Calculated properties

| formula | method | remark | work of interfacial separation [J m-2] |
|---|---|---|---|
| I4/mcm Ta₂Si (211)/P2₁3 FeSi (100) interface | r2SCAN+rVV10 | this method failed a lab check: work of separation | 4.63 |